DFT results

Ga6AlPSb6 [Imm2] (-3% biaxial strain in the (001) plane) was studied in PET-OMat-S (machine-learned potential), where its strain energy equals 13.74 meV per atom and its direction-averaged in-plane stress σ_ip (positive for tension) equals -2.667 GPa.
Mg2Pb2Zn3S7 [Cm] was studied in GW (G0W0 from r²SCAN), where its theoretical bandgap equals 2.08 eV.
HfCr4Al3 [P4/mmm, #123] was studied in DFT-HSE06 (remark: doubtful: it relaxed to a cell whose proportions differ from the given one's by over 8%), where its stiffness matrix element C13 equals 63.37 GPa, its stiffness matrix element C33 equals 155.0 GPa, its stiffness matrix element C44 equals 113.7 GPa, its largest local spin magnetic moment μ_spin equals 3.434 μ_B, its Voigt-Reuss-Hill Poisson ratio ν_VRH equals 0.151 and its polycrystalline longitudinal sound velocity equals 5.502 km s⁻¹.
Within GFN1-xTB (tight binding), InGa2BN4 [P-4m2, #115] is found to have a cell volume per atom of 11.6 A^3/atom.
Within PET-OMAD-S (machine-learned potential), palladium monosilicide (PdSi) [C2/m, #12] is found to have a bulk modulus B of 154 GPa.
Fe2Pd6Au [Fmmm, #69] (NSP calculation) was studied in DFT-PBEsol, where its average DOS within approximately ±0.4 eV of the Fermi level equals 1.817 states/eV per atom.
Within DFT-r2SCAN, Li2CdSn [F-43m, #216] (remark: without LO-TO splitting) is found to have a maximum zone-center phonon frequency (no LO-TO splitting) of 288 cm⁻¹.
K3SbO4 [Imm2, #44] was studied in SCAN, where its hole effective mass (harmonic mean over directions) equals 3.457 m_e.
Within PET-OMat-S (machine-learned potential), V6CrOsRu4 [Immm, #71] is found to have a cell volume per atom of 13.4 A^3/atom.
Within DFT-PBEsol, Ti3Ru2Ir [I4/mmm, #139] (I4/mmm site ordering, fraction of unlike pairs = 67%) is found to have a cell volume per atom of 14.2 A^3/atom.
Ba6Bi3N2 [I4/mmm] (+2% uniaxial strain along [110]) was studied in HISS (remark: doubtful: it relaxed to a cell whose proportions differ from the given one's by over 8%), where its cell volume per atom equals 37.8 A^3/atom.
Li2Al2Se3Te [Pm, #6] (keeping the In2Al2Se3Te lattice) was studied in HSE06+D3(BJ), where its theoretical bandgap equals 1.86 eV.